Computed values

Within HISS, a tantalum dopant on a hafnium site in ferroelectric orthorhombic HfO2 (overall spin moment 1 μB when the defect charge is -4, 0 μB when it is -5) (remark: an unsure charge correction; such values missed their lab check) is found to have an emission linewidth at 0 K for hole capture by the -5 charge state of 0.46 eV.